First-principles data

## double perovskite NaMgLaTeO6
r2SCAN results
length of lattice vector a: 5.559 Å
length of lattice vector b: 5.533 Å
c: 7.848 Å

## LaYCu2Si2 (P-3m1)
r2SCAN results
length of lattice vector a: 4.164 Å
c: 7.981 Å
ρ: 5.697 g/cc
mean nearest-neighbor separation: 2.640 Å
shortest interatomic distance d_min: 2.405 Å

## LaRhNiGa2 (P4/nmm)
r2SCAN results
length of lattice vector a: 4.298 Å
c: 9.719 Å

## Ba3SrAu4 (Im-3m)
r2SCAN results
length of lattice vector a: 7.889 Å

## Hg2Zn2S3Se (Cm)
r2SCAN results
length of lattice vector a: 14.96 Å
length of lattice vector b: 4.021 Å
c: 7.029 Å

## Cd4Hg4S5Te3 (Pm), indium at the cadmium position (site 1 of 4), 1 in 8
r2SCAN results
length of lattice vector a: 7.551 Å
length of lattice vector b: 4.371 Å
c: 14.47 Å
mean dopant–neighbour distance over the 4 closest atoms: 2.665 Å
atomic volume change ΔΩ/Ω_0: 0.887 %

## HoCoIn5 (P4/mmm), Ni substituting for Co, 1 in 4
PBEsol results
length of lattice vector a: 4.514 Å
c: 7.373 Å
mean dopant–neighbour distance over the 8 closest atoms: 2.691 Å
atomic volume change ΔΩ/Ω_0: 0.238 %

## HgZn3Te4 (Pmm2), bismuth at the zinc position (site 1 of 2), 1 in 12
r2SCAN results
length of lattice vector a: 4.454 Å
length of lattice vector b: 8.954 Å
c: 6.282 Å
mean dopant–neighbour distance over the 4 closest atoms: 3.030 Å
atomic volume change ΔΩ/Ω_0: 3.945 %

## Hf3Zr2C3N2 (P1)
r2SCAN results
length of lattice vector a: 3.268 Å
length of lattice vector b: 3.269 Å
c: 13.49 Å

## Fe2NiAl3 (P4/mmm), gallium at the aluminum position (next to 6 Al, 4 Fe and 4 Ni), 1 in 12
PBEsol results
length of lattice vector a: 2.863 Å
c: 8.449 Å
mean dopant–neighbour distance over the 14 closest atoms: 2.632 Å
atomic volume change ΔΩ/Ω_0: 0.066 %

## K2SO3 (P-3m1), chlorine at the oxygen position, 1 in 18
PBEsol results
length of lattice vector a: 5.985 Å
c: 7.125 Å
avg. dopant–NN distance: 2.837 Å
atomic volume change ΔΩ/Ω_0: 5.174 %

## cubic ZrC, gadolinium at the zirconium position, 1 in 16
PBEsol results
length of lattice vector a: 4.690 Å
mean dopant–neighbour distance over the 6 closest atoms: 2.405 Å
atomic volume change ΔΩ/Ω_0: 1.337 %

## FeCo11 (C2), carbon at the cobalt position (site 4 of 4), 1 in 33
r2SCAN results
length of lattice vector a: 7.435 Å
length of lattice vector b: 4.292 Å
c: 8.500 Å
mean dopant–neighbour distance over the 12 closest atoms: 2.563 Å
atomic volume change ΔΩ/Ω_0: 0.978 %

## Au3Ag (Cmmm)
r2SCAN results
length of lattice vector a: 5.815 Å
length of lattice vector b: 8.258 Å
c: 2.910 Å

## Mn5B3 (Fmmm), carbon at the boron position (10-fold site), 1 in 12
PBEsol results
length of lattice vector a: 7.447 Å
length of lattice vector b: 7.447 Å
c: 9.909 Å
mean dopant–neighbour distance over the 10 closest atoms: 2.245 Å
atomic volume change ΔΩ/Ω_0: -0.518 %

## Bi2Pd (Fm-3m), magnesium at the bismuth position, 1 in 16
r2SCAN results
length of lattice vector a: 6.770 Å
mean dopant–neighbour distance over the 4 closest atoms: 2.890 Å
atomic volume change ΔΩ/Ω_0: -1.591 %

## NbMo3Al2C2 (P3m1), germanium at the aluminum position (next to 6 Al, 3 Mo and 3 Nb), 1 in 8
r2SCAN results
length of lattice vector a: 3.044 Å
c: 13.48 Å
mean dopant–neighbour distance over the 12 closest atoms: 2.907 Å
atomic volume change ΔΩ/Ω_0: -0.220 %

## Zr2Pt2GaBi (I-42d)
HSE06 results
length of lattice vector a: 6.338 Å
c: 12.63 Å
ρ: 11.14 g/cc
mean nearest-neighbor separation: 2.680 Å
average distance d_avg from Zr to the 10 nearest atoms: 2.996 Å

## RbCl3 (P-1)
r2SCAN results
length of lattice vector a: 6.174 Å
length of lattice vector b: 6.956 Å
c: 8.183 Å
ρ: 2.012 g/cc
mean nearest-neighbor separation: 2.552 Å
shortest interatomic distance d_min: 2.267 Å

## bcc Cr
r2SCAN results
length of lattice vector a: 2.829 Å
measured: a = 2.884 Å (293 K)

## CoCuIn2 (P4/mmm), zinc at the copper position, 1 in 8
r2SCAN results
length of lattice vector a: 3.231 Å
c: 6.131 Å
mean dopant–neighbour distance over the 14 closest atoms: 2.965 Å
atomic volume change ΔΩ/Ω_0: 1.005 %

## Ba2UCu2Se5 (C2/m), iodine at the selenium position (site 3 of 3), 1 in 15
PBEsol results
length of lattice vector a: 13.95 Å
length of lattice vector b: 4.170 Å
c: 9.616 Å
mean dopant–neighbour distance over the 2 closest atoms: 2.694 Å
atomic volume change ΔΩ/Ω_0: 1.855 %

## CsCl-type RhIn
r2SCAN results
length of lattice vector a: 3.210 Å
measured: a = 3.2 Å (CsCl type (B2))

## LiAuP2 (C2/m)
r2SCAN results
length of lattice vector a: 9.234 Å
length of lattice vector b: 3.261 Å
c: 5.660 Å
ρ: 5.755 g/cc
mean nearest-neighbor separation: 2.362 Å
β angle of the conventional unit cell: 115.8 degrees

## La2Ni3P4 (P-4m2)
r2SCAN results
length of lattice vector a: 4.032 Å
c: 9.227 Å

## Hf2Au8Zn (Immm)
r2SCAN results
length of lattice vector a: 4.721 Å
length of lattice vector b: 6.597 Å
c: 12.73 Å
ρ: 16.73 g/cc
mean nearest-neighbor separation: 2.702 Å
shortest interatomic distance d_min: 2.539 Å

## GeSe (Amm2)
r²SCAN+rVV10 results
length of lattice vector a: 3.753 Å
length of lattice vector b: 9.208 Å
c: 8.293 Å
ρ: 5.271 g/cc
mean nearest-neighbor separation: 2.528 Å
average distance d_avg from Se to the 3 nearest atoms: 2.603 Å
measured: GeSe (orthorhombic, Pnma): density 5.6 g/cm³ (298 K)

## Mg5NiO6 (C2/m)
r2SCAN results
length of lattice vector a: 5.130 Å
length of lattice vector b: 8.885 Å
c: 5.128 Å

## VNbCSn (P-3m1)
r2SCAN results
length of lattice vector a: 3.196 Å
c: 13.33 Å

## chalcopyrite ZnGeAs2 (I-42d), sodium at the germanium position, 25% Na
r2SCAN results
length of lattice vector a: 5.595 Å
c: 12.07 Å
mean dopant–neighbour distance over the 4 closest atoms: 2.987 Å
atomic volume change ΔΩ/Ω_0: 4.667 %

## wurtz-kesterite Ag2ZnSiS4, tellurium at the sulfur position (site 4 of 4), 1 in 16
HSE06 results
length of lattice vector a: 6.471 Å
length of lattice vector b: 6.679 Å
c: 10.27 Å
mean dopant–neighbour distance over the 4 closest atoms: 2.656 Å
atomic volume change ΔΩ/Ω_0: 2.427 %

## Mo3Ir (Pm-3n), palladium at the molybdenum position, 1 in 24
r2SCAN results
length of lattice vector a: 4.968 Å
mean dopant–neighbour distance over the 14 closest atoms: 2.870 Å
atomic volume change ΔΩ/Ω_0: 0.041 %